{"formula": "PbSnSSe", "sg": "Pmm2", "case": "+4.5% shear strain between [010] and [100]", "xc": "SevenNet-l3i5 (machine-learned potential)", "remark": "without LO-TO splitting", "highest zone-center phonon [cm⁻¹]": 163}